We ran PBEsol on neutral zinc on the aluminum site in ordered Mg0.5Zn0.5Al2O4 (space group F-43m) (28-atom simulation cell) (remark: doubtful: the moment doesn't fit the electron count, so bands are partly filled on this k-mesh) and found that its net spin magnetisation per cell is 0.874 μB and its largest local spin magnetic moment μ_spin is 0.123 μB. When a neutral molybdenum vacancy defect (site 1 of 4) in ordered MoS0.75Se0.75Te0.5 (space group Pm) (24-site supercell, all Δμ = 0 relative to the elemental phases) is calculated with PET-MAD-S 1.6+D3(BJ) (machine-learned potential), the defect formation energy is 5.1 eV. We ran r2SCAN on the (001) surface of Zn2C (space group P42/mnm) (d_slab = 4.9 Å) and found that its vacuum work function is 4.5 eV. When CrNbS4 (space group P-6m2) is calculated with rVV10 (remark: doubtful: a missing or small moment may come from starting with too little spin, or none), the density of states within about 0.4 eV of the Fermi energy is 0.498 states/eV per atom. We ran LDA on a 2D slab of ordered BiSbSe0.5Te2.5 (space group C2/m) (number of layers: 3) and found that its ionization potential is 5.2 eV. When the (100) surface of YMnAs2 (space group P4/nmm) (d_slab = 5.8 Å) is calculated with r2SCAN, the density of states within about 0.2 eV of the Fermi energy is 0.443 states/eV per atom, the degree of spin polarisation around E_F is 18.74 % and the largest local spin magnetic moment μ_spin is 3.446 μB. When the (11-20) surface of ordered Cd0.5Zn0.5Se (space group P3m1) (d_slab = 4.1 Å) is calculated with PBEsol, the EA is 3.6 eV. When ordered Mg0.5Zn1.5Sn0.5Si0.5O4 (space group R3m) is calculated with r2SCAN+D3(BJ)-ATM, the heat of formation is -2.1 eV per atom. When a neutral arsenic vacancy defect in Al3As2Sb (space group I-4m2) (54-site supercell, all Δμ = 0 relative to the elemental phases) is calculated with r2SCAN (remark: doubtful), the defect formation energy is 4.4 eV. When the (100) surface of beta-Ga2O3 (space group C2/m) (17.9 Å film) is calculated with PW91, the calculated band gap is 2.3 eV. In the lab, bulk Ga2O3 (β, C2/m) shows an optical gap of 4.7 eV (single crystal, (100) face, UV transmission). We ran PET-OMat-S (machine-learned potential) on the (100) surface of LaRhGe3 (space group I4mm) (d_slab = 6.6 Å) and found that its γ_surf is 0.9 J/m². We ran PBE on the (100) surface of LaCu2Si2 (space group I4/mmm) (d_slab = 8.3 Å) and found that its γ_surf is 1.4 J/m². When the (110) surface of CsCl-type CoFe (d_slab = 9.9 Å) is calculated with LDA, the magnetic moment per atom is 2.2 μB/atom. When SnSiO4 (space group P2) is calculated with PBE, the heat of formation is -2.0 eV per atom. When ordered PbS0.75Se0.25 (space group Pmmm) is calculated with SevenNet-0 (machine-learned potential), the G_VRH is 20.24 GPa, the Young's modulus (Voigt–Reuss–Hill average) is 53.22 GPa, the Hill-averaged Poisson ratio is 0.315, the polycrystalline longitudinal sound velocity is 3.164 km s⁻¹, the speed of sound (shear waves, polycrystal) is 1.645 km s⁻¹ and the Debye temperature Θ_D from the average sound velocity is 180.8 K. When ordered Mo0.5W0.5N (space group P-6m2) is calculated with r2SCAN, the density of states within about 0.4 eV of the Fermi energy is 0.547 states/eV per atom. We ran PET-OMat-S (machine-learned potential) on AuAg2 (space group P-3m1) and found that its V/N is 18 A^3/atom. When YScInN3 (space group I4mm) is calculated with PBEsol, the bulk modulus B is 178 GPa. When the (010) surface of WZrSi2 (space group Pmc21) (d_slab = 15.0 Å) is calculated with PBE, the vacuum work function is 3.5 eV. When LaBiO2I2 (space group P4mm) is calculated with r2SCAN+rVV10, the V/N is 25 A^3/atom. We ran r2SCAN on Ni substituting for Co (next to 6 Co, 1 Ge and 6 Si) in Co4GeSi3 (space group R3) (1 in 16) and found that its length of lattice vector a is 6.256 angstrom, its lattice parameter c is 7.726 angstrom, its average distance from the impurity site to the 13 nearest atoms is 2.546 angstrom and its volume change per atom is 0.229 %. When a thin (100)-oriented layer of ordered Mg0.8Zn0.2O (roughly 9 Å in thickness, a {211} face of the cubic parent, outermost magnesium substituted with cadmium) is calculated with PBEsol, the mean nearest-neighbour (NN) spacing is 2.049 angstrom, the out-of-plane distance between the outermost atoms is 8.095 angstrom and the nearest-neighbour distance from a substitution site to the rest of the slab is 2.183 angstrom. We ran PBE on the (10-10) surface of FePd (space group R-3m) (4.7 Å film) and found that its vacuum work function is 4.6 eV. We ran PBEsol on YCu (space group Pm-3m) and found that its V/N is 20 A^3/atom.